First-principles data

We ran r²SCAN on BaAg$_{2}$Sn$_{2}$(103) in I4/mmm (Ag termination above Sn) and found that its work function is 3.62 eV.

We ran r²SCAN on CePt$_{2}$B(10-10) in P6$_{2}$22 (2 Pt termination above CeB) and found that its work function is 3.98 eV.

We ran r²SCAN on Sc$_{2}$Pt$_{4}$GaAl(10-11) in P-3m1 (a half layer of Al termination above Sc) and found that its work function is 3.62 eV.

We ran r²SCAN on cubic antiperovskite PdCu$_{3}$N(111) (PdCu$_{3}$ termination above N) and found that its work function is 5.03 eV.

When CaIn$_{2}$(10-10) in P6$_{3}$/mmc (a half layer of Ca termination above In) is calculated with r²SCAN, the work function is 3.26 eV.

When CrFe$_{6}$Ge(101) in P4/mmm (a half layer of Fe termination above CrGe) is calculated with r²SCAN, the work function is 4.30 eV.

When Dy (A3 (hcp), P63/mmc) is measured, the work function is 3.09 eV (thermionic). When α-Dy(0001) (Dy termination above Dy) is calculated with r²SCAN, the work function is 3.57 eV.

We ran r²SCAN on Ba$_{3}$Sc$_{2}$HfO$_{9}$(0001) in P-3m1 (BaO$_{3}$ termination above Sc) and found that its work function is 6.14 eV.

When WNi$_{4}$P$_{16}$(100) in C2/c (2 P termination above P) is calculated with r²SCAN, the work function is 5.38 eV.

When Pd$_{4}$B(11-1) in C2/c (Pd termination above Pd, Pd and PdB) is calculated with r²SCAN, the work function is 4.43 eV.

When SnRuS(001) in P2$_{1}$/c (Sn termination above S) is calculated with r²SCAN, the work function is 4.57 eV.

When V$_{3}$Cr$_{3}$Ga$_{2}$(01-12) in R32 (VCr termination above VCr and 2 Ga) is calculated with r²SCAN, the work function is 4.26 eV.